TlBa2F7 (P2_1/c, No. 14); HSE06 hybrid DFT; computed band gap E_g: 5.7 eV
ordered CaTe0.5Se0.5 (R-3m, No. 166); r2SCAN+rVV10; enthalpy of formation: -2.1 eV per atom